First-principles data

DFT (r2SCAN) predicts that the (10-1) surface of Sr2TmTaO6 in P21/c (ending in O over O and O) (remark: 4f levels left out) has a height of occupied surface states above the valence-band maximum (VBM) of 0.62 eV and a tensile surface stress τ averaged over in-plane directions of 1.5 N/m.

DFT (r2SCAN) gives Si on La's site next to Si on La's site in hexagonal La2O3 in P-3m1 (remark: the host may rearrange around Si_La–Si_La(-2)) an ε(0/2−) − E_v of 3.94 eV.

hybrid DFT (HSE06) gives the point defect Cl(S) in alpha-yttrium sulfide fluoride in P4/nmm, tetragonal an ε(+/0) − E_v of 2.26 eV and an E_c − ε(+/0) of 0.02 eV.

r²SCAN+rVV10 with HSE06 band edges gives the point defect V(Se) in La₃CuSiSe₇ in P6₃, hexagonal (direct coordinates 0.11 0.58 0.73, Wyckoff symbol 6c) (remark: further charges may be stable) a ZPL energy for electron capture by the +2 charge state of 1.28 eV, a Franck-Condon shift d_FC for capture of an electron by a center of charge +2 of 0.93 eV, a mean phonon energy E_ph for capture of an electron by the +2 charge state of 8 meV, a lower bound on the Huang–Rhys factor S for electron capture in charge state +2 of 122.4 and a classical activation energy for non-radiative electron capture by a centre of charge +2 of 0.03 eV.

r²SCAN with HSE06 band edges predicts that interstitial O in Ba2Ti4O9F2 in C2/m (in the growth that favours it most) (remark: further charges may be stable) has an E_form (E_F at midgap) of 1.97 eV.

hybrid DFT (HSE06) gives the point defect Hᵢ in ZrSnS₃ in Pnma, orthorhombic an ε(+/−) − E_v of 1.29 eV and an E_c − ε(+/−) of 0.23 eV.

DFT (r2SCAN) predicts that the alpha′-Ag₃In (100) surface in Pm-3m, cubic (terminated by a half-occupied layer of AgIn, with 2 Ag beneath) has a work function of 4.04 eV.

hybrid DFT (HSE06) predicts that the point defect S(N) in Hf₂ON₂ in P1, triclinic (1a site at (0.98, 0.2, 0.92)) has an ε(+/0) − E_v of 3.15 eV and an E_c − ε(+/0) of 0.01 eV.